Formula  System  Theory  Remark  Areal density of contacts from the film's O to the electrode's W [per nm²]  Shortest length of contacts from the film's O to the electrode's W [Å]  Mean length of contacts from the film's O to the electrode's W [Å]  Areal density of contacts from the film's Zr to the electrode's W [per nm²]  Shortest length of contacts from the film's Zr to the electrode's W [Å]  Mean length of contacts from the film's Zr to the electrode's W [Å]
a shorted capacitor of polar (Pca21) ZrO2 (001) between W(110) electrodes  8 cation planes thick, bcc W strained to fit the film, abrupt single-domain model, polarization counted from cubic fluorite, with 1/2 O removed and 1/2 N added for each outermost cation at its top interface, polarized toward the top interface, at the interface that the polarization points away from  r2SCAN+rVV10  not checked against measurements  17.5  2.04  2.16  28.8  2.97  3.44